## KSeO4 (space group P-1)
PBEsol results
elastic Debye temperature: 221.6 K